compound  symmetry  experiment  functional  result
LaCo9Pt2  #127  -  DFT (PBE)  largest atomic spin magnetic moment 1.680 μ_B
D023 titanium trialuminide  -  a = 5.435, c = 8.577 Å (tetragonal); TiAl3 (D0_22, I4/mmm): density = 3.45 g/cm³  DFT (PBEsol)  density ρ 3.466 g/cm3; mean nearest-neighbour distance 2.734 angstrom; a 3.865 angstrom; unit-cell edge length c 16.52 angstrom; average distance from the Ti site to its 12 nearest neighbors 2.798 angstrom